Computed values

DFT (r2SCAN) predicts that SrLaSe2 [P4/nmm] has a crystal density of 5.42 g/cm³, a decomposition energy ΔEd (compound minus competing phases) of 19 meV per atom, a cohesive energy of the solid of 4.99 eV atom⁻¹ and a DOS at the Fermi level of 0.26 per eV per atom.
vdW-DF-cx gives LuSI [Pmmn] a crystal density of 5.82 g/cm³ and a decomposition energy ΔEd (compound minus competing phases) of -10 meV per atom. As measured, LuSI (hexagonal) has a density of 5.7 g/cm³ (X-ray density).
DFT (r2SCAN) gives B2SO6 [I-42d, No. 122] a crystal density of 2.81 g/cm³, a decomposition energy ΔEd (compound minus competing phases) of 37 meV per atom and a cohesive energy of the solid of 5.52 eV atom⁻¹.
DFT (r2SCAN) predicts that anticotunnite dimagnesium germanide has a crystal density of 3.36 g/cm³, a decomposition energy ΔEd (compound minus competing phases) of 93 meV per atom, a cohesive energy of the solid of 2.69 eV atom⁻¹ and a DOS at the Fermi level of 0.11 per eV per atom. In the lab, Mg2Ge (antifluorite, Fm-3m) shows a density of 3.08 g/cm³.